Calculated properties

r²SCAN+rVV10 with independent particles and HSE06's gap, where absorption reaches 1 per μm gives BrClPdS (P1̄, #2) (remark: by direct transitions alone, 0.16 eV above the indirect gap) a photon energy at which the absorption coefficient reaches 1 μm⁻¹ of 2.49 eV.
an independent-particle absorption spectrum (r²SCAN, shifted to HSE06's gap) gives ISbTe (C2/m, #12) (remark: by direct transitions alone, 0.42 eV above the indirect gap) a photon energy at which the absorption coefficient reaches 1 μm⁻¹ of 1.61 eV.
r²SCAN+rVV10 with independent particles and HSE06's gap, where absorption reaches 1 per μm gives CaN₆ (Fddd, #70) (remark: 0.50 eV above the gap) a photon energy at which the absorption coefficient reaches 1 μm⁻¹ of 5.31 eV.
an independent-particle absorption spectrum (r²SCAN, shifted to HSE06's gap) predicts that K2Na3Au5H15 (I4/mmm) (remark: by direct transitions alone, 0.07 eV above the indirect gap) has a photon energy at which the absorption coefficient reaches 1 μm⁻¹ of 1.33 eV.
r²SCAN+rVV10 with independent particles and r²SCAN+rVV10's gap, where absorption reaches 1 per μm gives chalcopyrite MgP₂Sn a photon energy at which the absorption coefficient reaches 1 μm⁻¹ of 1.89 eV.
r²SCAN with independent particles and HSE06's gap, where absorption reaches 1 per μm predicts that Cs2VOF5 (I4mm) (gap: HSE06, wavelength: 228, thickness: 500) has a photon energy at which the absorption coefficient reaches 1 μm⁻¹ of 5.88 eV.
r²SCAN with independent particles and r²SCAN's gap, where absorption reaches 1 per μm predicts that AsHSr (R3m, #160) (remark: by direct transitions alone, 1.00 eV above the indirect gap) has a photon energy at which the absorption coefficient reaches 1 μm⁻¹ of 2.01 eV.
an independent-particle absorption spectrum (r²SCAN, shifted to HSE06's gap) predicts that Al₃LuO₆ (R3, #146) (remark: by direct transitions alone, 0.11 eV above the indirect gap) has a photon energy at which the absorption coefficient reaches 1 μm⁻¹ of 7.08 eV.
r²SCAN with independent particles and HSE06's gap, where absorption reaches 1 per μm predicts that Br₄Hg₂O₅Sb₄ (C2/c, #15) (remark: by direct transitions alone, 0.27 eV above the indirect gap) has a photon energy at which the absorption coefficient reaches 1 μm⁻¹ of 3.21 eV.
an independent-particle absorption spectrum (r²SCAN, shifted to HSE06's gap) predicts that BaLiP (P6̄m2, #187) has a photon energy at which the absorption coefficient reaches 1 μm⁻¹ of 1.39 eV, a high-frequency dielectric constant ε_∞ in the independent-particle approximation of 7.68, a spread of the absorption onset energy E_onset between polarisations of 0.77 eV and a theoretical absorption onset offset E_onset − E_g of 0.02 eV.
an independent-particle absorption spectrum (r²SCAN, shifted to HSE06's gap) gives thortveitite-type In₂O₇Si₂ (remark: by direct transitions alone, 0.21 eV above the indirect gap) a photon energy at which the absorption coefficient reaches 1 μm⁻¹ of 4.93 eV.
r²SCAN+rVV10 with independent particles and HSE06's gap, where absorption reaches 1 per μm predicts that K₂Pd₃Te₄ (R3̄m, #166) (gap: HSE06, wavelength: 589, thickness: 500) (remark: by direct transitions alone, 0.68 eV above the indirect gap) has a photon energy at which the absorption coefficient reaches 1 μm⁻¹ of 1.48 eV.